Task: estimate the r²SCAN+rVV10 result for P6222 NbGe2(0001) on Fddd RuGa2(001), fit 2.
Answer: shortest nearest-neighbour distance across the interface 2.54 angstrom and interface dipole barrier -0.0661 eV

Q: What does r²SCAN+rVV10 give for a film of hexagonal C(0001) on MnAs(10-11), lattice match 2?
A: The separation work is 0.543 J/m^2, the shortest nearest-neighbour distance across the interface is 2.41 angstrom and the Φ(C) − Φ(MnAs) is 0.700 eV.

Q: What does r²SCAN+rVV10 give for a film of MnF2(110) on Si(110), lattice match 3?
A: The separation work is 1.31 J/m^2, the shortest nearest-neighbour distance across the interface is 1.74 angstrom and the interface dipole barrier is 0.120 eV.

Task: estimate the r²SCAN+rVV10 result for a film of CoPt(001) on LaFeO3(100).
Answer: shortest nearest-neighbour distance across the interface 1.91 angstrom and interface dipole barrier 0.346 eV

Q: What does r2SCAN give for Hf3Lu on amorphous SiO2 (remark: a learned potential made the glass)?
A: The WF_eff is 3.41 eV, the metal work function after separation from the dielectric is 3.01 eV and the ideal work of separation with unrelaxed surfaces is 3.26 J/m^2.

Q: What does r2SCAN give for the (0001) surface of Lu5Ga3 [P63/mcm, No. 193]?
A: The γ_surf is 1.2 J/m^2.

Task: estimate the r²SCAN+rVV10 result for a film of In4Te3(100) on RbErS2(10-14).
Answer: separation work 0.553 J/m^2, shortest nearest-neighbour distance across the interface 2.59 angstrom and interface dipole barrier 1.46 eV

Task: estimate the r²SCAN+rVV10 result for Pm-3m NbRh3(111) on Pmmn Cu3Ge(100).
Answer: separation work 4.01 J/m^2, shortest nearest-neighbour distance across the interface 2.52 angstrom and Φ(NbRh3) − Φ(Cu3Ge) 0.423 eV

Task: estimate the r²SCAN+rVV10 result for a film of ZrS2(0001) on SrO(100).
Answer: separation work 0.483 J/m^2, shortest nearest-neighbour distance across the interface 3.19 angstrom and interface dipole barrier 1.65 eV

Q: What does r²SCAN+rVV10 give for P4/nmm LaOF(100) on C2/m Ga2O3(100), fit 2?
A: The separation work is 0.825 J/m^2, the shortest nearest-neighbour distance across the interface is 1.93 angstrom and the interface dipole barrier is -1.35 eV.

Task: estimate the r2SCAN result for MgZn4Se5 [I-4, No. 82].
Answer: modulus of rigidity (G) 27 GPa and E-modulus 70 GPa

Q: What does r²SCAN+rVV10 give for a film of Ir(111) on ZnF2(101) (remark: this method failed a lab check: work of separation)?
A: The separation work is 1.08 J/m^2.

Task: estimate the r²SCAN+rVV10 result for Ba4P2O [Cmce].
Answer: net magnetization 0.0 Bohr magnetons per atom

Q: What does r²SCAN+rVV10 give for a film of MgF2(101) on PdF4(010)?
A: The shortest nearest-neighbour distance across the interface is 1.93 angstrom.

Q: What does r²SCAN+rVV10 give for a film of LuPd(110) on SrCaSn(100) (remark: this method failed a lab check: work of separation)?
A: The separation work is 1.22 J/m^2.

Task: estimate the r²SCAN+rVV10 result for R-3m NaHF2(11-20) on P42/mnm TiO2(100).
Answer: separation work 0.573 J/m^2, shortest nearest-neighbour distance across the interface 2.01 angstrom and interface dipole barrier -2.16 eV

Q: What does r²SCAN+rVV10 with HSE06 band edges give for monolayer AlOCl stacked on monolayer PtSSe (remark: this method failed a lab check: barrier for holes)?
A: The band offset VBM(PtSSe) − VBM(AlOCl) is 2.92 eV.

Task: estimate the r²SCAN+rVV10 result for a film of Au(100) on CaH2(001), lattice match 3 (remark: this method failed a lab check: work of separation).
Answer: separation work 1.28 J/m^2

Q: What does r²SCAN+rVV10 with HSE06 band edges give for monolayer WSi2N4 stacked on monolayer Bi2Te2Se (remark: this method failed a lab check: barrier for holes)?
A: The band offset VBM(Bi2Te2Se) − VBM(WSi2N4) is 0.0886 eV.

Task: estimate the r²SCAN+rVV10 result for a film of Nb(100) on TiC(100).
Answer: separation work 3.43 J/m^2, shortest nearest-neighbour distance across the interface 2.20 angstrom and Φ(Nb) − Φ(TiC) -0.981 eV

Q: What does r2SCAN give for NiAlGe [F-43m, No. 216]?
A: The mass per unit volume is 6.02 g/cm^3, the decomposition energy ΔE_d (compound minus competing phases) is 30 meV atom⁻¹, the cohesive energy of the solid is 4.46 eV per atom and the electronic density of states at the Fermi level N(E_F) is 0.33 per eV per atom.

Q: What does r²SCAN+rVV10 give for a film of Ba3P4(110) on InN(11-20)?
A: The separation work is 1.10 J/m^2, the shortest nearest-neighbour distance across the interface is 2.56 angstrom and the interface dipole barrier is -1.66 eV.

Q: What does r²SCAN+rVV10 give for Fm-3m ZrN(100) on P-3m1 NiTe2(0001)?
A: The separation work is 1.47 J/m^2, the shortest nearest-neighbour distance across the interface is 2.99 angstrom and the Φ(ZrN) − Φ(NiTe2) is -2.46 eV.

Task: estimate the r²SCAN+rVV10 result for Pm-3m Sr3SnO(100) on Pnma GeSe(001) (remark: this method failed a lab check: work of separation).
Answer: separation work 1.58 J/m^2

Q: What does r²SCAN+rVV10 with HSE06 band edges give for RuAl(100)/ZnSe2(100) (remark: this method failed a lab check: a barrier's change between two metals on one substrate)?
A: The Schottky barrier to the conduction band is 0.468 eV and the Schottky barrier to the valence band is 1.18 eV.

Q: What does r²SCAN with HSE06 band edges give for the interface between Pb and AlGaSb2(001) (remark: this method failed a lab check: a barrier's change between two contacts on one III–V crystal; this method failed a lab check: a barrier's change between two nitrides or other such compounds on Si or Ge)?
A: The Schottky barrier to the conduction band is 0.654 eV and the Schottky barrier to the valence band is 0.194 eV.

Task: estimate the r²SCAN+rVV10 result for a film of Cu(111) on SrIn2O4(100) (remark: this method failed a lab check: work of separation).
Answer: separation work 1.92 J/m^2

Task: estimate the r²SCAN+rVV10 with HSE06 band edges result for a BP(110)/cubic HfO2(111) stack.
Answer: band offset VBM(BP) − VBM(HfO2) 3.44 eV and band offset CBM(BP) − CBM(HfO2) -0.0385 eV

Task: estimate the r2SCAN result for Zn3TeSe2 [Cc, No. 9].
Answer: modulus of rigidity (G) 28 GPa and E-modulus 73 GPa

Task: estimate the r²SCAN+rVV10 result for R-3m RbTmS2(10-11) on Fd-3m Si(100).
Answer: separation work 0.944 J/m^2, shortest nearest-neighbour distance across the interface 2.21 angstrom and interface dipole barrier -2.41 eV

Task: estimate the r²SCAN+rVV10 with HSE06 band edges result for a Bi2OS2(001)/PtF4(010) stack.
Answer: band offset VBM(Bi2OS2) − VBM(PtF4) 2.13 eV and band offset CBM(Bi2OS2) − CBM(PtF4) -0.229 eV

Q: What does r²SCAN+D4 give for AsTeSe2 [C2/c, No. 15]?
A: The mass per unit volume is 4.66 g/cm^3 and the decomposition energy ΔE_d (compound minus competing phases) is 50 meV atom⁻¹.